Compound  Space group  Case  Theory  Remark  Result
Zr2TiNi  P4mm  -  DFT-r2SCAN  -  ρλ perpendicular to the c-axis 11.09 10⁻¹⁶ Ω m²; ρλ along the c-axis 15.49 10⁻¹⁶ Ω m²
H2AlBr5  P1  -  HSE06+D3(BJ)  -  bulk modulus B 7 GPa
MnPtNi4  Cmmm  uniaxial strain ∥ [100]: +1.5%, transverse dimensions constant  HSE12s  -  calculated E_gap 0.00 eV
ZnN6  C2  ε_[100] = +2%, uniaxial  DFT-PBEsol  without LO-TO splitting  ω_max(Γ) 2219 cm⁻¹